First-principles data

formula & symmetry & case & theory & remark & result \\
\hline
Ti4MnIr & - & (110) slab, ca. 8 Å thick & DFT-r2SCAN & doubtful & density of states within about 0.2 eV of the Fermi energy 0.838 states/eV per atom; spin polarization P close to the Fermi level -14.60 %; largest local magnetic moment (spin contribution) 2.695 Bohr magnetons \\
Pd3In (311) & #221 & 7.2 Å slab & v2-sregTM & - & density of states within about 0.2 eV of the Fermi energy 0.773 states/eV per atom \\
L21 GdAu2In (110) & - & 4.9 Å slab & MS-PBEl & - & density of states within about 0.2 eV of the Fermi energy 0.576 states/eV per atom; largest local magnetic moment (spin contribution) 6.890 Bohr magnetons \\
ZrMo4 & #87 & - & DFT (LDA) & - & density of states within about 0.2 eV of the Fermi energy 0.584 states/eV per atom \\
Ni4Si (110) & #87 & 15.3 Å slab & DFT (LDA) & - & density of states within about 0.2 eV of the Fermi energy 1.185 states/eV per atom \\
V8Au & I4/mmm & (101) surface, 5.8 Å film & DFT-HSE06 & - & density of states within about 0.2 eV of the Fermi energy 0.804 states/eV per atom \\
U2Ir2Sn (100) & #127 & 7.6 Å slab & rVV10 & - & density of states within about 0.2 eV of the Fermi energy 2.017 states/eV per atom; spin polarization P close to the Fermi level 63.15 %; largest local magnetic moment (spin contribution) 2.047 Bohr magnetons \\
HgSnBi2 (110) & #225 & 8.1 Å slab & DFT-PBEsol & doubtful & density of states within about 0.2 eV of the Fermi energy 0.559 states/eV per atom \\
ordered LaTe0.75S0.25 (11-20) & #166 & 10.9 Å slab & DFT-HSE06 & - & density of states within about 0.2 eV of the Fermi energy 0.588 states/eV per atom \\
Sr8Ag & I4/mmm & (100) surface, 6.8 Å film & r2SCAN+SOC & - & density of states within about 0.2 eV of the Fermi energy 1.222 states/eV per atom \\
PdAg2 (001) & #139 & 17.8 Å slab & r2SCAN+SOC & - & density of states within about 0.2 eV of the Fermi energy 0.342 states/eV per atom \\
Sc5AsSe4 & Immm & - & DFT-r2SCAN & - & density of states within about 0.2 eV of the Fermi energy 0.536 states/eV per atom; shear modulus (VRH average) 49.03 GPa; Young's modulus E in the Hill approximation 124.0 GPa; ν_H 0.265; v_L (polycrystal) 5.529 km/s; polycrystalline transverse sound velocity 3.128 km/s \\
Sc3Ru2Al & #123 & - & DFT-r2SCAN & - & density of states within about 0.2 eV of the Fermi energy 0.468 states/eV per atom \\
Pt4Zn3Ga (100) & #139 & 6.0 Å slab & DFT-PBEsol & - & density of states within about 0.2 eV of the Fermi energy 0.407 states/eV per atom \\
B20 MnSi & P213 & (001) surface, 4.5 Å film & DFT-r2SCAN & - & density of states within about 0.2 eV of the Fermi energy 0.440 states/eV per atom; spin polarization P close to the Fermi level -16.74 %; largest local magnetic moment (spin contribution) 3.204 Bohr magnetons \\
Ti2VSn2S10 & C2/m & sheet, 2 layers & rVV10 & - & density of states within about 0.2 eV of the Fermi energy 0.262 states/eV per atom; spin polarization P close to the Fermi level 92.42 %; largest local magnetic moment (spin contribution) 0.939 Bohr magnetons \\